Computed values

- Y2CoSn8 (P4/mmm): DFT (LDA) (remark: doubtful: it includes the strain energy of another functional's geometry) ΔE$_{f}$ -0.34 eV per atom
- hexagonal SiGe (P6$_{3}$/mmc, hexagonal): DFT (r2SCAN) (remark: doubtful: it includes the strain energy of another functional's geometry) relative energy E$_{rel}$ (reference: P63mc structure) 435.4 meV atom⁻¹
- PtNi3SiGe3 (Pm), +0.8% biaxial strain in the (001) plane: DFT (PBEsol) volume 13.7 A^3/atom
- GeSi3O8 (Immm), at 8 GPa: DFT (PBEsol) lattice parameter along the a axis 5.434 Å, unit-cell parameter b 5.927 Å, lattice constant c 5.971 Å, theoretical density 4.920 g/cm³, average distance from each atom to its closest neighbor 1.769 Å, shortest O nearest-neighbour distance 1.753 Å
- rhombohedral LaBiAl$_{2}$O$_{6}$ (R32, rhombohedral): DFT (PBE) volume 11.2 A^3/atom
- K2VAsO6 (Fm-3m), at 9 GPa: DFT (PBE) lowest zone-centre optic mode frequency (negative when imaginary) 70.01 cm⁻¹, extraordinary minus ordinary refractive index 0.000
- CsRbPb2I6 (P4/mmm): DFT (PBE) computed energy band gap 1.17 eV
- trigonal La$_{5}$YO$_{9}$ (P3m1, trigonal), under biaxial strain of -0.75% in the (11$\bar{2}$0) plane: DFT (PBE) strain perpendicular to the (11$\bar{2}$0) plane 0.783 %
- tetragonal MgZnSe$_{2}$ (P$\bar{4}$m2, tetragonal), under biaxial strain of +1% in the (100) plane: PET-MAD-S 1.6 (machine-learned potential) lowest zone-centre optic mode frequency (negative when imaginary) 79.42 cm⁻¹
- trigonal GaAl$_{2}$Sb$_{2}$As (P3m1, trigonal): PET-OMat-S (machine-learned potential) ΔE$_{f}$ -0.19 eV per atom
- tetragonal NdFeSn$_{4}$ (I4/mcm, tetragonal): DFT (PBE) volume 24.9 A^3/atom
- Fe2PtPdNi4 (Pmmm): MACE-MPA-0 (machine-learned potential) volume 12.5 A^3/atom
- orthorhombic Pb$_{2}$SnHfS$_{6}$ (Amm2, orthorhombic), cell parameters taken from Pb$_{2}$SnTiS$_{6}$: DFT (r2SCAN) computed minimum direct band gap 2.147 eV
- orthorhombic InB$_{7}$N$_{8}$ (Amm2, orthorhombic), at 4 GPa: rev-vdW-DF2 computed minimum direct band gap 0.974 eV
- orthorhombic In$_{2}$Ga$_{2}$SbP$_{3}$ (Cmm2, orthorhombic), under +1.8% shear between [100] and [010]: PBE+D3 (remark: doubtful: so small a gap may close between the k-points) computed energy band gap 0.04 eV
- trigonal CoNiIn (P3m1, trigonal): DFT (PBE) mean density of states in a window of roughly ±0.2 eV centred on E$_{F}$ 0.956 states/eV per atom, spin polarization near the Fermi level -45.31 %, largest on-site spin moment 1.078 Bohr magnetons
- tetragonal Lu$_{2}$MgSnO$_{6}$ (P4/mmm, tetragonal): MACE-MPA-0 (machine-learned potential) (remark: without LO-TO splitting) top zone-centre optical mode 911 cm⁻¹
- Mo7Ag (C2/m), +1% biaxial strain in the (001) plane: DFT (PBEsol) mean density of states in a window of roughly ±0.2 eV centred on E$_{F}$ 0.693 states/eV per atom, ΔE vs. the undeformed cell 3.635 meV atom⁻¹, mean in-plane stress (negative in compression) 3.931 GPa
- orthorhombic tridymite (silicon dioxide) (C222$_{1}$, orthorhombic), uniaxially strained by -0.8% along [100]: non-SCC DFTB (tight binding) lowest zone-centre optic mode frequency (negative when imaginary) 59.45 cm⁻¹
- monoclinic In$_{3}$AlGaSb$_{5}$ (Cm, monoclinic): mBJ computed energy band gap 0.71 eV
- Cd2SeTe (Ima2): DFT (r2SCAN) theoretical density 5.597 g/cm³, average distance from each atom to its closest neighbor 2.708 Å, lattice parameter along the a axis 8.975 Å, unit-cell parameter b 8.976 Å, lattice constant c 12.71 Å
- tetragonal Nb$_{4}$Ir$_{3}$P$_{8}$ (P$\bar{4}$m2, tetragonal): PET-OMat-S (machine-learned potential) ΔE$_{f}$ -0.46 eV per atom
- tetragonal Co$_{3}$Cu (I4/mmm, tetragonal), under biaxial strain of -0.8% in the (110) plane: PET-OMat-S (machine-learned potential) ΔE vs. the undeformed cell 1.493 meV atom⁻¹, mean in-plane stress (negative in compression) -2.694 GPa
- monoclinic Cd$_{2}$SSe (Pm, monoclinic), uniaxially strained by -1% along [100]: DFT (PBE) harmonic average of the effective mass of holes over crystal directions 0.271 m_e